Computed values

* h-boron nitride in P6_3/mmc, (Al_B–B_N) defect complex, at the measured lattice, charge +1, spin 1/2, about Cs symmetry, nucleus: B with 2 N at 1.40 to 1.46 Å and 1 B at 1.60 Å, 1.6 Å from the atom with the most spin, mean of 2 alike: HSE06 (remark: in a test radical the isotropic part was over 25% off the all-electron value) A(¹¹B) principal value (smallest in magnitude) -15.4 MHz, intermediate-magnitude principal value of the ¹¹B hyperfine tensor -21.6 MHz, largest-magnitude principal value of A(¹¹B) -23.9 MHz, core-polarization contribution to the ¹¹B isotropic hyperfine coupling constant 0.49 MHz